DFT results

DFT (PBEsol) predicts that CuSrSCl (#129) has a direction-averaged hole mass m_h (harmonic mean) of 1.174 m_0.